Computed values

Within DFT-r2SCAN, the (010) surface plane of La2PtCu [Pmc21] (LaCu termination above LaCu) is found to have a work function of 2.69 eV.
Within DFT-r2SCAN, the (101) surface plane of ErFe2Si2 [I4/mmm] (Fe termination above Si) is found to have a work function of 4.44 eV.